Computed values

Within one-shot HSE06 on r2SCAN+rVV10 orbitals and geometries, a free-standing (010) film of 2 cation layers cut from monoclinic (P21/c) Hf0.5Zr0.5O2 (Hf and Zr in alternate planes, bare) (remark: this method missed its lab check; it may have no barrier to the lower form; only metastable; the k-mesh can miss a band edge) is found to have a bulk-referenced ionization potential on the side with the higher vacuum level of 8.45 eV and a depth of the bulk valence band maximum below the lower of the two surface vacuum levels of 8.20 eV.